Simulation summary

1. bare C54-TiSi2(001), C atom (bonded to 2 H and O, and to Si of the surface) of intact adsorbed HCHO, coverage 0.64 per nm²: PBEsol ΔSCF on r2SCAN+rVV10 geometries (remark: its lab check passed, but had no case like this; the thin slab distorts; the surface is metastable, as it has a lower form) C 1s core-level binding energy relative to E$_{F}$ (calibrated against one experimental peak) 285.65 eV
2. OH-terminated anatase TiO$_{2}$(001) (4.7 terminal OH nm⁻²), O atom (in C6H18N3O3Ti; bonded to H and O; donating an H bond to O) of the adsorbed product of the step O-Ti(NMe2)3* + O3 → O-Ti(NMe2)2(NMeCH2-OOOH)* (earlier: Ti(NMe2)4 binds at O-H and loses NMe2 as HNMe2), coverage 0.78 × 10¹⁴ cm⁻²: HSE06 ΔSCF on r2SCAN+rVV10 geometries (remark: not checked against measurements; the real surface's full reconstruction is left out; the product may have lower forms; less sure, as electrons probably drifted into a level that the hole pulls down) BE(O 1s) − BE(O 1s, O bonded to O in O$_{3}$ gas) -2.52 eV
3. alpha-quartz SiO$_{2}$, H$_{\mathrm{i}}$–Sn$_{\mathrm{Si}}$ pair, total magnetization (μB): 0 for q = +1, 1 for q = 0: HISS (remark: such values missed their lab check) vertical PL energy, conduction band electron captured by the defect at q = +1 1.74 eV, vertical photoionization energy for electron emission from charge state 0 6.24 eV, vertical emission energy for radiative capture of a hole by the defect in charge state 0 2.74 eV, optical ionization energy (vertical) for hole detrapping from charge +1 7.23 eV
4. fluorinated α-Al$_{2}$O$_{3}$ (0001) surface with an F coverage of 10.2 nm⁻², ligand transfer F* + B(CH3)3 → CH3* + BF(CH3)2, which hands CH3 to a top Al atom (originally bonded to 2 O and 2 F), periodic surface cell, 1.37 nm² in area: RPBE//r2SCAN+rVV10 (remark: r2SCAN+rVV10 missed its lab check on barriers; the starting site has a lower form) activation barrier relative to the adsorbed state 0.44 eV, transition state energy with respect to the separated reactants 0.94 eV, reverse barrier from the adsorbed products 0.25 eV
5. additional S atom in a-WN, mean of the supercells, without zero-point correction: DFT-r2SCAN (remark: not checked against measurements; an unconverged hop may be higher; the glass itself settled at a site, which makes this unsure; a most stable site has a host atom moved to another place, and a lower one may have been missed; for H in metallic glasses such barriers are mostly above the measured ones; a learned potential made the glass) diffusion energy barrier 4.92 eV
6. clean W(110) surface, surface W atom (bonded to H and 10 W, and to B of the adsorbate; level with the adsorbate-free surface's top heavy atom; one of 3 alike) beside the adsorbed product of the step BH3 → BH2* + H*, coverage 0.88 × 10¹⁴ cm⁻²: r2SCAN ΔSCF on r2SCAN+rVV10 geometries (remark: its lab check passed, but had no case like this; the product may have lower forms) W 4f7/2 core-level binding energy relative to E$_{F}$ (calibrated against one experimental peak) 31.30 eV, ΔE$_{B}$(W 4f7/2) relative to the substrate line -0.09 eV, W 4f7/2 initial-state shift vs. the substrate line 0.00 eV, relaxation contribution to the W 4f7/2 chemical shift with respect to the substrate peak -0.09 eV
7. ordered In$_{0.125}$Al$_{0.875}$N (space group Cm, #8), point defect Mn$_{\mathrm{In}}$, ordered alloy: DFT-r2SCAN shortest Mn–N bond length, q = -1 2.05 angstrom, off-center distance of the Mn dopant, charge state -1 0.02 angstrom
8. reaction CoCp(CO)2* → Co(cyclo[CCHCHCHCH])(CO)2* + H* on Si-terminated CoSi2(111) precovered with 3.4 (Cp) per nm², slab area 1.49 × 10⁻¹⁴ cm² per cell: RPBE//rev-vdW-DF2 (remark: the barrier may be far too high, as the path may not begin at the reactant's lowest pose; the surface itself rearranges; the layer rearranges into a higher form than its reference, and a lower one may exist; the search may have missed a lower arrangement of the layer; the reactant is unbound in this method, so this means little) energy barrier for the surface reaction from the adsorbed initial state 3.49 eV
9. clean GaAs (110) facet, reaction AsH3(g) → AsH2* + H* (dissociative adsorption; AsH2 goes to the Al atom and H to the As atom) at two bonded surface atoms (bare Al and bare As), slab model with a 1.35 nm² lateral cell: transition-state theory on HSE06-D3(BJ)//r2SCAN+rVV10 (remark: r2SCAN+rVV10 missed its lab check on barriers; a higher saddle may lie on the way) log10 of the rate in s⁻¹ per unoccupied site for gas-phase reactant at 1 Torr crossing the barrier at 400 °C 1.3, log10 of the rate in s⁻¹ per unoccupied site for gas-phase reactant at 1 Torr crossing the barrier at 550 °C 1.6, log10 of the rate in s⁻¹ per unoccupied site for gas-phase reactant at 1 Torr crossing the barrier at 700 °C 1.9, log10 of the surface reaction rate constant in s⁻¹, starting from the adsorbed state, at 400 °C 4.5, log10 of the surface reaction rate constant in s⁻¹, starting from the adsorbed state, at 550 °C 6.0, log10 of the surface reaction rate constant in s⁻¹, starting from the adsorbed state, at 700 °C 7.1
10. NiGe (space group Pnma, #62), cleavage fracture on (001) planes, MnP prototype, lattice parameters b < a < c, cut across a 1.00 Å interplanar gap, each side ending in Ge: DFT-r2SCAN decohesion stress at 0.15 Å opening without atomic relaxation 13.1 GPa, decohesion stress at 0.3 Å opening without atomic relaxation 19.9 GPa, decohesion stress at 0.45 Å opening without atomic relaxation 22.3 GPa, decohesion stress at 0.6 Å opening without atomic relaxation 22.9 GPa, decohesion stress at 0.8 Å opening without atomic relaxation 21.1 GPa, decohesion stress at 1.05 Å opening without atomic relaxation 17.4 GPa
11. orthorhombic Ta$_{3}$N$_{5}$, point defect Au$_{\mathrm{i}}$: DD-RSH-CAM (remark: a lower state may be missing; spin-orbit coupling matters here, and is left out; less sure for a partly filled d or f shell; this method missed its lab check) (+/3+) charge transition level above the VBM 0.69 eV, (+/3+) charge transition level below the CBM 1.62 eV
12. Co substituting for Al at the Σ7 (321)[-111] symmetric tilt grain boundary in CsCl-type NiAl, substituting on the most compressed Al site, one solute atom per 0.92 nm²: DFT-r2SCAN (remark: not checked against measurements) segregation energy E$_{seg}$ (zero: solute substituting in bulk NiAl, negative: bound) -0.26 eV
13. Ta (space group Im-3m, #229), sulfur interstitial migration, P_H$_{2}$S = P_H$_{2}$ = 1 bar, hypothetical dilute solution with compound formation suppressed: r2SCAN+rVV10 + harmonic transition-state theory on rescaled r2SCAN geometries and vibrations (remark: not checked against measurements; beyond the dilute limit, so only a formal value) log10 P (permeability in atoms/m/s, T = 100 °C) 8.8, log10 P (permeability in atoms/m/s, T = 400 °C) 13.6, log10 P (permeability in atoms/m/s, T = 800 °C) 15.9
14. β-phase Si$_{3}$N$_{4}$ (0001) surface with areal densities of 6.0 NH$_{2}$/nm² and 6.0 NH/nm², band of the antisymmetric Si-C stretch of CH3 bonded to Si (mixed with the rock of CH3 bonded to Si; the lower in wavenumber of 2 such; one mode per cell) at the reacting site after the step N-H* + SiMe2(NMe2)2 → N-SiMe2(NMe2)* + HNMe2, computational cell 1.5 nm² in area: r2SCAN+rVV10 (remark: such values missed their lab check in r2SCAN+rVV10; the product may have lower forms) harmonic frequency ω 676 cm-1, harmonic band position after H → D exchange 543 cm-1
15. reaction Sc(acac)3* → Sc(CH3C(O)CHC(CH2)O)(acac)2* + H* on Al/Sc-terminated Al3Sc(111) precovered with 3.4 C2H5 per nm², 2.03 nm² cell, acac: acetylacetonate: harmonic transition-state theory on RPBE//rev-vdW-DF2 (remark: the layer rearranges into a higher form than its reference, and a lower one may exist; may be too fast, as any rise to the separated fragments isn't counted; the reactant is unbound in this method, so this means little) log10 k$_{fwd}$ (s⁻¹) at 200 °C 8.1, log10 k$_{fwd}$ (s⁻¹) at 300 °C 9.1, log10 k$_{fwd}$ (s⁻¹) at 400 °C 9.9
16. amorphous In-Ga oxide (In:Ga = 1:5), Ga atom (bonded to 5 O; to 4 O without the defect; 3.44 Å from the defect) at interstitial H (charge -1; as a hydroxyl; nearest metals Ga at 2.3 Å, Ga at 2.5 Å, Ga at 2.6 Å, Ga at 2.7 Å and Ga at 2.7 Å): HSE06 on r2SCAN geometries (remark: such values missed their lab check; a learned potential made the glass; metals trap two of the electrons, and in HSE06 such forms are almost never as stable as charge +1; includes a lasting rearrangement of the glass) C_Q (e²qQ/h) of ⁷¹Ga -8.9 MHz